Calculated properties

reduced-density amorphous InGaZnO$_4$ (ρ = 4.75 g cm⁻³), O atom (bonded to 1 In and 2 Zn at 1.91 to 2.08 Å), no defects, quench #8
functional: r2SCAN with semicore states
remark: such values missed their lab check; a learned potential made the glass
¹⁷O quadrupolar coupling constant C_Q: 6.04 MHz